{"compound": "wurtzite gallium nitride", "system": "B-Mn pair (B_Ga–Mn_Ga), charge +2, spin 1, about Cs symmetry, nucleus: Ga with 4 N at 1.93 to 2.01 Å, 3.18 Å from the atom with the most spin, mean of 2 alike", "method": "DFT-HSE06", "remark": "the isotropic part lacks core polarization", "⁶⁹Ga isotropic hyperfine coupling [MHz]": 28.7, "Ga-69 dipolar hyperfine constant A_dip (A∥ = A_iso + 2A_dip) [MHz]": 2.15}